Simulation summary

With r2SCAN, we obtain for Ti5TaAl2 [Pbam, no. 55] a bulk modulus of 121 GPa.
Calculations on CsVCl3 [P63/mmc, no. 194] with r2SCAN+U+rVV10 yield a bulk modulus of 22 GPa.